crystal  symmetry  system  functional  remark  result
B2SbAs  P-4m2  -  MACE-MPA-0 (machine-learned potential)  -  G_VRH 63.55 GPa; E_VRH 166.2 GPa; stiffness matrix element C11 222.9 GPa; stiffness matrix element C12 77.81 GPa; stiffness matrix element C13 120.1 GPa; stiffness matrix element C33 218.9 GPa
MgZnSnAl2  I4mm  -  HSEsol  -  calculated band-gap energy 0.00 eV
CaSn2Te3  P-3m1  +1% equibiaxial strain in (0001)  r²SCAN  -  hole effective mass (harmonic mean over directions) 0.136 m₀; strain energy 1.282 meV per atom; mean biaxial stress (tension positive) 0.637 GPa
FeNiP  P-62m  -  TPSS  -  DOS near EF (about ±0.2 eV) 0.571 states/eV per atom; spin polarisation of the electronic states near the Fermi level -64.91 %; largest local spin magnetic moment μ_spin 1.372 μB
WCo4Al5  P4/mmm  -  r²SCAN  -  elastic Debye temperature θD 555.0 K
CoNi2Zn  P4/mmm  -  DFT-LDA  -  DOS near EF (about ±0.2 eV) 0.906 states/eV per atom; average electron speed at the Fermi level 2.952 10⁵ m/s; spin polarisation of the electronic states near the Fermi level -56.49 %; largest local spin magnetic moment μ_spin 1.628 μB
SrCdO2  P4/mmm  -  r²SCAN  -  G_VRH 60.54 GPa; E_VRH 154.1 GPa; stiffness matrix element C11 186.2 GPa; stiffness matrix element C12 84.41 GPa; stiffness matrix element C13 64.23 GPa
ZrPt3Ge2Si2  Pm  -  r²SCAN  -  elastic Debye temperature θD 271.4 K
Hg3Cd5S7Se  P3m1  in the Hg3Zn5S7Se lattice  r²SCAN  -  conduction-band effective mass 0.11 m₀
V4Se7S  P3m1  ferromagnetic  rVV10  -  DOS near EF (about ±0.4 eV) 0.621 states/eV per atom; spin polarisation of the electronic states near the Fermi level 33.29 %; largest local spin magnetic moment μ_spin 1.065 μB
Al5BNP3As2  Pm  +2% equibiaxial strain in (100)  CAM-B3LYP  -  calculated Eg (direct) 3.649 eV
SnCdSSe  P2/m  -2.4% equibiaxial strain in (001)  mBJ  -  calculated Eg (direct) 0.876 eV
Pb3ZrTi2O9  Cm  -  LAK  doubtful: it includes the strain energy of another functional's geometry  enthalpy of formation -2.73 eV atom⁻¹
MnFe8Pd2Ni  Pmm2  -  HSE  -  magnetic moment 2.47 μB/atom
CsFe2As2  I4/mmm  -  GGA-PBEsol  -  stiffness matrix element C13 34.89 GPa; stiffness matrix element C33 75.54 GPa; stiffness matrix element C44 35.26 GPa; largest local spin magnetic moment μ_spin 0.906 μB; Poisson's ratio (Hill) 0.258; polycrystalline longitudinal sound velocity 3.823 km s⁻¹
T′-phase lanthanum cuprate  -  +1.6% equibiaxial strain in (100)  GGA-PBEsol  -  DOS near EF (about ±0.2 eV) 0.117 states/eV per atom; strain energy 4.000 meV per atom; mean biaxial stress (tension positive) 3.110 GPa
Sc2Ru4GaSn  P4/mmm  -  vdW-DF2  -  average volume per atom 17.0 Å3/atom
C14H12Cl6Si2  P-1  +0.5% equibiaxial strain in (001)  HSE06+D3  doubtful  hole effective mass (harmonic mean over directions) 4.770 m₀
Au3Cd2AsO6  C2/m  in the Ag3Cd2AsO6 lattice  r²SCAN  -  DOS near EF (about ±0.4 eV) 0.153 states/eV per atom
Ba4SO3  P-43m  -  revTPSS  -  enthalpy of formation -2.31 eV atom⁻¹
CuNbMo14  Cmmm  under 4 GPa pressure  r²SCAN  -  average volume per atom 15.4 Å3/atom
Ta6NiAs2  P-62m  -  GGA-PBEsol  -  DOS near EF (about ±0.2 eV) 0.789 states/eV per atom
Sr3As2  R-3c  -  optB88-vdW  -  calculated Eg (direct) 0.993 eV
Hf3ZrCu4  P4/mmm  -  r²SCAN  doubtful  largest local spin magnetic moment μ_spin 0.547 μB